Simulation summary

Al₃GaN₃As (Pm), uniaxial strain ∥ [100]: +1.6%, transverse dimensions constant | DFT (r2SCAN) (remark: without LO-TO splitting) | highest optical phonon frequency at Γ 708 cm-1